At the r²SCAN+rVV10 level, the reaction C6H6N* + H2O → aniline + OH* at a full inhibitor layer of aniline (bound by aniline → C6H6N* + ½ H2; 2.6 per nm²) on clean Mo(110) surface (1.54 nm² cell) shows a Bader charge of the reacting N atom at the transition state of -1.21 e, a Bader charge of the reacting O atom at the transition state of -1.22 e and a Bader charge of the reacting H atom at the transition state of 0.60 e.

At the r²SCAN+rVV10 level, the reaction N-H* + Hf(MeCp)2Me(OMe) → N-Hf(MeCp)2Me* + MeOH (Hf(MeCp)2Me(OMe) = methoxo(methyl)bis(methylcyclopentadienyl)hafnium) at a full inhibitor layer of acetic acid (bound by AcOH + NH2* → C2H3O2* + NH3; 4.3 per nm²), less one molecule per cell, on a-Si₃N₄ with 4.3 NH₂/nm² and 4.3 NH/nm² (1.16 nm² cell) (remark: a spectator ligand has slipped on or left its metal; one patch of a glass that a learned potential made; the slab has a lower form) shows a Bader charge of the reacting N atom at the transition state of -2.18 e, a Bader charge of the reacting H atom at the transition state of 0.60 e, a Bader charge of the reacting Hf atom at the transition state of 2.33 e and a Bader charge of the reacting O atom at the transition state of -1.25 e.